formula, system, functional, remark, Bader charge of Ta (ground state) [e]
"bare Si(100), with buckled dimers (p(2×2))", "Ta atom (bonded to 4 N, and to Si of the surface) of intact adsorbed Ta(NtBu)(NEt2)3, coverage 0.42 per nm²", r²SCAN on r²SCAN+rVV10 geometries, "at best metastable, as a reacted form is lower", 2.23